crystal  space group  system  theory  remark  result
tetragonal CrZrN2  P4/mmm, No. 123  +0.75% (001) biaxial strain  GGA-PBE  -  density of states within about 0.2 eV of the Fermi energy 0.384 states/eV per atom; average vF 5.351 10⁵ m/s; spin polarization near the Fermi level 29.13 %; maximum spin magnetic moment on a single atom 2.819 μ_B; strain energy 1.921 meV atom⁻¹; mean in-plane normal stress in the tension-positive convention 3.725 GPa
layered perovskite Ta2SrLi2O7  I4/mmm, No. 139  +3% axial strain along [001] at fixed cross-section  GGA-PBE  -  hole effective mass (harmonic mean over directions) 1.711 m_e; strain energy 3.012 meV atom⁻¹; longitudinal stress in uniaxial tension (+) or compression (−) 3.060 GPa
rhombohedral GaIn3Se2S2  R3m, No. 160  +2.4% (0001) biaxial strain  rev-vdW-DF2  -  V/N 27.7 Å^3/atom
tetragonal CdLi6O4  P4_2/nmc, No. 137  -  LDA (VWN)  -  hole effective mass (harmonic mean over directions) 1.633 m_e
trigonal GeBi2Ga2Te7  P3m1, No. 156  under 1.5 GPa  rev-vdW-DF2  -  calculated VBM–CBM gap 0.00 eV
Hf8C5  R-3m  +2% biaxial strain in the (0001) plane  r2SCAN meta-GGA  -  a-axis lattice constant 6.674 angstrom; c-axis lattice parameter 15.78 angstrom; ρ 12.18 g cm⁻³; average nearest-neighbor distance 2.286 angstrom; distance from carbon to the closest atom in its first coordination shell 2.275 angstrom; largest C–ligand distance in the first coordination shell 2.345 angstrom
tetragonal TaSbV2O10  P4, No. 75  -0.8% (001) biaxial strain  RPBE  -  effective mass of electrons 1.21 m_e
trigonal Hg2SSe  P3m1, No. 156  +1.2% (0001) biaxial strain  Stillinger-Weber (force field)  without LO-TO splitting  ω_max(Γ) 334 1/cm
tetragonal Ti8Li3O16  P-4m2, No. 115  -  r2SCAN meta-GGA  -  density of states within about 0.4 eV of the Fermi energy 0.287 states/eV per atom
MoWS2Se2  P-6m2  -  LAK  doubtful  effective mass of electrons 0.51 m_e
Li6O2ClBr  P4/mmm  -  r2SCAN+D4  -  V/N 11.7 Å^3/atom
NaLiTa2O6  R3  +3% uniaxial strain along [1-100], other dimensions held  GGA-PBEsol  -  strain energy 6.136 meV atom⁻¹; longitudinal stress in uniaxial tension (+) or compression (−) 5.935 GPa